elementary step AlHI2* → AlI2* + H* at the Al/Co-terminated (110) surface of CoAl by harmonic transition-state theory on RPBE//rev-vdW-DF2 (remark: only an estimate, as no saddle converged) → base-10 logarithm of the reactive sticking coefficient at 300 °C 0.0
monoclinic gallium oxide, N_{O}-H_{i} complex, charge +1, spin 1/2, on the O site with 3 Ga at a mean 1.87 Å, about C1 symmetry, nucleus: Ga with 3 O at 1.80 to 1.94 Å and 1 N at 1.87 Å, 1.87 Å from the atom with the most spin by DD-PBE0 on HSE06 geometries (remark: this charge is never the stable one) → nuclear quadrupole coupling constant (NQCC) of gallium-69 43.4 MHz, ∫(ρ↑ − ρ↓) dV over the atom's Voronoi cell -0.001 electrons
reaction Al(N(CH3)2)(dmap)* → Al(dmap)* + N(CH3)2* on Al/Ni-terminated NiAl(110), dmap: 1-dimethylamino-2-propoxide by harmonic transition-state theory on optB88-vdW//rev-vdW-DF2 (remark: the same calculation in rev-vdW-DF2 missed its lab check on barriers) → log10(k_f/s⁻¹) at 200 °C 2.6, log10(k_f/s⁻¹) at 300 °C 4.5, log10(k_f/s⁻¹) at 400 °C 5.8, log₁₀(k_−1/s⁻¹), reverse step, per site with θ = 1 for each reacting adsorbate, T = 300 °C 11.4
clean (010)-oriented NiSi surface (Pnma convention, b shorter than a and c), reacted SiMe3Cl (split into C3H9Si (on Si) and Cl (on Si)), coverage 0.89 per nm² by r2SCAN on r2SCAN+rVV10 geometries (remark: the thin slab distorts; the surface is metastable, as it has a lower form; other products may be lower) → Φ (with adsorbate) 4.50 eV